Simulation summary

orthorhombic Hf1 N3 Y2 in Immm, interstitial fluorine (F_{i}) by DFT-r2SCAN → binding energy of one added F atom 2.21 eV, volume that one added F atom takes up 13.0 Å³, change of the cell's net moment with one F atom added 0.00 μB
orthorhombic Ge1 Mn5 Si2 in Amm2, interstitial fluorine (F_{i}) by DFT-r2SCAN → binding energy of one added F atom 2.56 eV, volume that one added F atom takes up 9.5 Å³, change of the cell's net moment with one F atom added 1.53 μB
orthorhombic Ba1 Pt1 Si2 in Pmmn, interstitial fluorine (F_{i}) by DFT-r2SCAN → binding energy of one added F atom 4.28 eV, volume that one added F atom takes up 8.2 Å³, change of the cell's net moment with one F atom added 0.00 μB
orthorhombic Ge1 Hf1 in Pnma, interstitial fluorine (F_{i}) by DFT-r2SCAN → binding energy of one added F atom 1.36 eV, volume that one added F atom takes up 10.6 Å³, change of the cell's net moment with one F atom added 0.00 μB
monoclinic Al3 Co1 in C2/m, interstitial fluorine (F_{i}) by DFT-r2SCAN → binding energy of one added F atom 2.58 eV, volume that one added F atom takes up 6.5 Å³, change of the cell's net moment with one F atom added 0.00 μB
orthorhombic As3 In4 P1 in Pmm2, interstitial fluorine (F_{i}) by r²SCAN+rVV10 (remark: may include the filling of a band) → binding energy of one added F atom 2.47 eV
Hf6C5 in C2/m, interstitial F by DFT-r2SCAN → binding energy of one added F atom 4.48 eV, volume that one added F atom takes up 2.3 Å³, change of the cell's net moment with one F atom added 0.00 μB
orthorhombic N4 Ta1 Y3 in Cmmm, interstitial fluorine (F_{i}) by DFT-PBEsol → binding energy of one added F atom 2.05 eV, volume that one added F atom takes up 11.5 Å³, change of the cell's net moment with one F atom added 0.00 μB